Simulation summary

| Compound | Space group | Method | Formation enthalpy [eV atom⁻¹] |
|---|---|---|---|
| LuPrSe3 | Cmcm | r2SCAN meta-GGA | -2.16 |
| Rh2ThLi | P4/mmm | r2SCAN meta-GGA | -0.72 |
| ScNi4Zn | F-43m | r2SCAN meta-GGA | -0.38 |
| Cu2ZrIn | Fm-3m | DFT (PBEsol) | -0.27 |